Simulation summary

- Ca<sub>2</sub>Ag<sub>5</sub> [Ibam, orthorhombic]: r2SCAN meta-GGA imaginary part of the interband dielectric function averaged over 800–2500 nm 42.7, mean absorption cross section per unit volume of a small sphere in water at wavelengths from 700 to 1350 nm 2.9 μm² per μm³, mean absorption cross section per unit volume of a small sphere in water at wavelengths from 400 to 700 nm 42.7 μm² per μm³
- Pb<sub>2</sub>CdI<sub>6</sub> [P-31m, trigonal]: HSE06 hybrid DFT HSE06 density-of-states hole mass m<sub>dh</sub> 1.01 m₀, smallest HSE06 direct gap between the top two valence bands near the band edge 0.06 eV, assured valence-band density of states effective mass at the HSE06 level 0.99 m₀
- ScPtSi<sub>2</sub> [Pnma, orthorhombic]: r2SCAN meta-GGA K<sub>0</sub> 135 GPa
- Ba<sub>3</sub>Ge<sub>2</sub>N<sub>2</sub> [P2<sub>1</sub>/m, monoclinic], (11-1) surface: r2SCAN meta-GGA vacuum work function 1.84 eV